Simulation summary

Within RPBE//r2SCAN+rVV10, the reaction O-H* + (O)2MoCl3* → (O)3MoCl2* + HCl (later ligand exchange; following O-H* + MoCl5 → O-MoCl4* + HCl and then O-H* + O-MoCl4* → (O)2MoCl3* + HCl; the grafted Mo is bonded to two O and one OH of the surface) on hydroxylated alpha-Al₂O₃ (0001) surface with 15.3 bridging OH groups per square nanometre (1.37 nm² cell) (remark: not checked against measurements) is found to have a reaction energy ΔEr to the isolated products of 0.48 eV, an E_rxn to the isolated products, best site sampled of 0.36 eV, a ΔE_rxn (adsorbed products, before desorption) of 0.43 eV and an energy cost of desorbing the gaseous product from the surface of 0.05 eV.
An O atom (bonded to 1 In, 2 Ga and 1 Zn; 3.27 Å from the defect) at interstitial H (charge -1; as a hydroxyl; nearest metals Zn at 2.4 Å, Ga at 2.4 Å, Ga at 2.4 Å, Ga at 2.5 Å and Ga at 2.7 Å) in amorphous In-Ga-Zn oxide (In:Ga:Zn = 1:4:1) was studied in DFT (r2SCAN) (remark: such values missed their lab check; a learned potential made the glass; metals trap two of the electrons, and in HSE06 such forms are almost never as stable as charge +1; includes a lasting rearrangement of the glass), where its ¹⁷O NMR quadrupolar coupling parameter C_Q equals -1.79 MHz and its quadrupolar asymmetry equals 0.84.
Within r2SCAN+rVV10//rev-vdW-DF2, the reaction IrCp(CO)2* → IrCp(CO)* + CO* on Ir(111) precovered with 5.6 NH per nm² (1.61 nm² cell) (remark: the same calculation in rev-vdW-DF2 missed its lab check on clean surfaces' barriers; the layer has a lower arrangement that the search missed; counts from the reactant's rearranged layer; the top may be too high, as its layer is in a higher form than the reactant's; the search may have missed a lower arrangement of the layer; it binds differently on the clean surface) is found to have a ΔΔE_TS (covered − clean, each vs. gas phase) of 1.47 eV.
Within hybrid DFT (HSE06), tetragonal (P42/nmc) ZrO₂ with N on 1.56% and Cl on 1.56% of the anion sites (stress-free, Zr32O62NCl cell) (remark: not checked against measurements; the tetragonal cell is distorted, and is tetragonal only on average) is found to have a min(apc, bpc, cpc) of 5.114 Å, an intermediate-length cell edge in the pseudocubic setting of 5.129 Å and a longest cell edge in the pseudocubic setting of 5.233 Å.
the reaction MoH2Cp2* → MoH2(cyclo[CCHCHCHCH])(Cp)* + H* on Mo(321) was studied in optB88-vdW//rev-vdW-DF2 (remark: the same calculation in rev-vdW-DF2 missed its lab check; an adsorbate's ring lies on the surface, and has nearly left its metal; it probably has a faster way to split), where its ETS − EIS, with the adsorbed reactant as initial state equals 0.57 eV.
Within HSE06 ΔSCF on r2SCAN+rVV10 geometries, an O atom (bonded to H and C, and to Hf of the surface; donating an H bond to O) of intact adsorbed acetylacetone (enol) on amorphous HfO2 with 6.7 F per nm² (coverage 0.84 per nm²) (remark: its lab check passed, but had no case like this; one small patch, and a learned potential made the glass; the surface is metastable, as it has a lower form) is found to have an O 1s binding energy (referenced to the vacuum level of the adsorbate-free surface, calibrated to one measured line) of 539.93 eV and a ΔEB(O 1s) relative to the substrate line of 4.30 eV.
An O atom (neighbours Ga at 1.83 Å (which has 4 O), Ga at 1.84 Å (4 O), Zn at 1.94 Å (4 O); 2.24 Å from the defect) at an O vacancy holding one H (charge +1; as H on metal; the missing O was bonded to 2 Ga and 1 Zn; nearest metals Ga at 1.6 Å, Zn at 2.4 Å, Ga at 2.4 Å, Ga at 3.1 Å and Ga at 3.1 Å) in a-GaZnO (Ga:Zn = 2:1) was studied in LAK on r2SCAN geometries (remark: such values missed their lab check; a learned potential made the glass), where its ¹⁷O NMR quadrupolar coupling parameter C_Q equals 5.37 MHz and its quadrupolar asymmetry equals 0.48.
Ge-Ge bond cleavage in Ge(GeH₃)(OH)₂-GeH₃ (a cluster model of germanium) by HF₂⁻ in aqueous solution (1 further explicit water, etchant at 1 mol/L, associative path) was studied in LC-ωPBE-D3(BJ)/SMD//B3LYP-D4 (remark: this method missed its lab check; with so few waters the barrier may be far off; ωB97M-V's barriers for Ge and SiGe are far above those from measured etch rates), where its free energy of activation ΔG_act (25 °C, max. rise from reactants or any prior minimum) equals 131.5 kJ mol⁻¹ and its log10(k_Eyring/s⁻¹) per bond at 25 °C with 1 mol/L etchant equals -10.2.
Within hybrid DFT (HSE06), a carbon atom occupying a silicon lattice site next to a hafnium atom occupying a silicon lattice site in low quartz (SiO₂) (charge +1, spin 1/2, about C1 symmetry, nucleus: O with 1 C at 1.30 Å and 1 Si at 1.69 Å, 2.74 Å from the atom with the most spin) is found to have a smallest-magnitude principal value of the ¹⁷O hyperfine tensor of -6.91 MHz, an oxygen-17 hyperfine interaction tensor eigenvalue with the middle absolute value of -7.08 MHz, a ¹⁷O HFC principal value Aii (greatest in magnitude) of -13.7 MHz and a core spin-polarisation contribution to A_iso(¹⁷O) of 1.38 MHz.
Within RPBE//rev-vdW-DF2, the reaction Ni(CH2CHCH2)(Cp)* + H* → Ni(CH2CHCH2)* + CpH* on Al-terminated Ni2Al3(10-11) (remark: the path may rise further; only an estimate, as no saddle converged) is found to have an E_act vs. separately adsorbed reactants of 0.74 eV.
solid Ru(C11H19Si)2 (C11H19Si has SMILES CC1(C)C=C[C-]([Si](C)(C)C)C=C1) (molecular crystal, space group P21/c, 8 formula units per primitive cell, hypothetical packing copied from the Fe analogue) was studied in rev-vdW-DF2, where its density ρ equals 1.311 g/cm^3 and its cell edge length parallel to the unique axis equals 11.162 Å.
An O atom (of a hydroxyl; neighbours Ga at 1.85 Å (which has 4 O), Ga at 1.99 Å (5 O); H at 0.982 Å; 0.98 Å from the defect) at interstitial H (charge +1; as a hydroxyl; nearest metals Ga at 2.3 Å, Zn at 2.5 Å, Zn at 2.6 Å, Ga at 2.6 Å and Zn at 2.8 Å) in a-InGaZnO₄ (cooling rate 270 K/ps) was studied in LAK with a full core hole on r2SCAN geometries (remark: such values missed their lab check; a learned potential made the glass; includes a lasting rearrangement of the glass), where its shift in the O K-edge absorption threshold with respect to the same atom without the defect equals 2.03 eV and its shift of the intensity-weighted mean energy of the O K-edge absorption vs. the same atom with the defect absent equals 0.86 eV.
gaseous Al(vinyl) (name: vinylaluminium) was studied in binary-encounter-Bethe (BEB) theory on G0W0 levels//ωB97X-D3(BJ) (remark: not checked against measurements), where its incident electron energy at maximum ionization cross section equals 58 eV.
boron at a Σ3 (112)[11̄0] symmetrical tilt grain boundary in face-centered cubic copper (1.6 solute atoms per nm²) was studied in DFT (PBEsol) (remark: the same calculation in r2SCAN missed its lab check), where its lowest segregation energy E_seg,min with respect to the most stable solute site in bulk Cu (negative if bound) equals -1.11 eV.
A suspended 1.25 nm diameter [0001]-oriented nanowire of Pd₂Al₃ [P3̄m1] (40 atoms per repeat, as Al24Pd16) was studied in DFT (r2SCAN), where its average bond length change upon relaxation from the ideal cut equals -1.1 % and its maximum wire width measured from nucleus to nucleus equals 11.9 Å.
A boron atom occupying a gallium lattice site next to a lithium atom occupying a gallium lattice site in wurtzite GaN [P6₃mc] (net spin 1 μB at charge -1 and 0 μB at charge -2) was studied in DFT (r2SCAN) (remark: from an extrapolated curve; such values missed their lab check), where its lattice relaxation energy in charge state -1, starting from the relaxed structure of charge state -2 equals 0.44 eV and its HR factor, q = -1, starting at the q = -2 geometry equals 9.0.
the reaction Al(CH3CH(CH2)CH3)3I* + Cu* → Al(CH3CH(CH2)CH3)2I* + Cu(CH3CH(CH2)CH3)* on Al/Cu-terminated θ-CuAl2(101) was studied in rev-vdW-DF2 (remark: this method missed its lab check), where its E_act vs. separately adsorbed reactants equals 0.72 eV.
An yttrium atom occupying a tin lattice site in rutile SnO₂ [P4₂/mnm] (charge 0, spin 1/2, about Cs symmetry) was studied in DD-PBE0 on HSE06 geometries, where its spin population summed over all O atoms equals 1.02 electrons, its spin population summed over all Sn atoms equals -0.02 electrons and its spin population summed over all Y atoms equals -0.01 electrons.
A Ga atom (bonded to 6 O at 1.88 to 2.31 Å) in amorphous indium gallium zinc oxide with an atomic ratio of In:Ga:Zn = 3:2:1 (defect-free, quenched sample 6) was studied in LAK on r2SCAN geometries (remark: such values missed their lab check; a learned potential made the glass), where its ⁷¹Ga quadrupolar coupling constant C_Q equals -25.5 MHz.
Within hybrid DFT (HSE06), B on N's site next to B on N's site in h-BN [P63/mmc] (at the measured lattice, charge +1, spin 1/2, about Cs symmetry, nucleus: B with 4 B at 1.56 to 1.81 Å, part of the defect and with the most spin, mean of 2 alike) (remark: in a test radical the isotropic part was over 25% off the all-electron value) is found to have an a_iso(¹¹B) of 14.3 MHz and an axial part b of the boron-11 hyperfine tensor (where A∥ = a + 2b) of 14.6 MHz.
Within r2SCAN+rVV10, the reaction Si-O + HBr → Si-Br + H-O of one molecule with one Si-O bond in amorphous La2Si2O7 (at one 1.66 Å bond picked as typical, with the attacked Si bonded to 4 O, and the leaving O to 2 Si at an angle of 118° to the bond) (remark: barely checked against measurements; a learned potential made the glass; other bonds change too; probably about 0.2 eV too low, to judge by coupled cluster on molecules; the search is unsure in glasses with a metal; the highest of 3 saddles; includes the molecule's move from another atom, where it may react more easily; next to no barrier is left with zero-point energy; a higher saddle may lie on the way) is found to have a ΔE‡ relative to the molecule's lowest minimum beside the bond of 0.03 eV.
CH3 adsorbed on Si-terminated MnP-type RhSi(011) (axes b < a < c) precovered with 4.4 PF3 per nm² (1.58 nm² cell) was studied in rev-vdW-DF2, where its shortest adsorbate-to-substrate C–Si bond distance equals 1.89 Å and its length of the C–H bond in the adsorbed state equals 1.10 Å.
An O atom (bonded to 1 In and 2 Ga; 3.71 Å from the defect) at interstitial H (charge +1; as a hydroxyl; nearest metals Ga at 2.5 Å, In at 2.6 Å, In at 2.9 Å, Ga at 3.1 Å and Ga at 3.2 Å) in a-InGaO (In:Ga = 1:1) was studied in HSE06 on r2SCAN geometries (remark: such values missed their lab check; a learned potential made the glass), where its ¹⁷O NMR quadrupolar coupling parameter C_Q equals 5.55 MHz.
Within hybrid DFT (HSE06), a substitutional sulfur impurity in diamond (C) (charge -1, spin 1/2, about C2v symmetry, nucleus: C with 4 C at 1.54 to 1.55 Å, 4.57 Å from the atom with the most spin, mean of 2 alike) (remark: probably depends on the cell's size) is found to have a principal ¹³C hyperfine coupling constant of smallest magnitude of 15.3 MHz, a ¹³C hyperfine principal value A2 (intermediate in magnitude) of 15.6 MHz, a largest-magnitude principal component of the carbon-13 HFC tensor of 15.8 MHz and a core spin-polarisation contribution to the ¹³C Fermi contact term of 0.37 MHz.